When (0001) cleavage through a layer of substitutional Y on Co sites in Co (P6$_3$/mmc) (4.78 Y per nm² or 1 per 4 primitive cells of the plane, neutral cell, cut between atomic planes 1.98 Å apart) is calculated with r²SCAN on rescaled PBEsol geometries (remark: the same calculation in PBEsol missed its lab check), the E$_{seg}$ per Y atom (bulk → relaxed cleavage surface, negative values weaken cohesion) is -3.24 eV and the change in relaxed work of separation ΔW$_{sep}$/W$_{sep}$,0 relative to the pure crystal is -56.1 %.